Within PBEsol ΔSCF on r2SCAN+rVV10 geometries, an O atom (bonded to H and C) of intact adsorbed acetic acid on unpassivated diamond (100) 2×1 with symmetric dimers (0.99 nm⁻² coverage) (remark: a lower magnetic state wasn't used; at best metastable, as a reacted form is lower) is found to have an O 1s core ionization energy (relative to the vacuum level of the surface with no adsorbate, calibrated using one experimental peak) of 537.70 eV.
A surface O atom (bonded to 2 Hf, and to Zr of the adsorbate; 1.4 Å below the adsorbate-free surface's top heavy atom) beside the adsorbed product of the step O-H* + Zr(NMe2)4 → O-Zr(NMe2)3* + HNMe2 on amorphous HfO2 surface with OH at an areal density of 6.7 nm⁻² (0.84 nm⁻² coverage) was studied in r2SCAN ΔSCF on r2SCAN+rVV10 geometries (remark: its lab check passed, but had no case like this; one small patch, and a learned potential made the glass; the product may have lower forms), where its O 1s core ionization energy (relative to the vacuum level of the surface with no adsorbate, calibrated using one experimental peak) equals 534.40 eV, its O 1s binding energy shift relative to the substrate peak equals 0.05 eV, its O 1s core-level shift excluding final-state screening, relative to the same line of the substrate equals 0.00 eV and its relaxation contribution to the O 1s chemical shift with respect to the substrate peak equals 0.05 eV.